DFT results

compound	symmetry	system	theory	computed band gap [eV]
Mg4RbP2As	#123	+3.6% uniaxial strain parallel to [100]	mBJ	1.94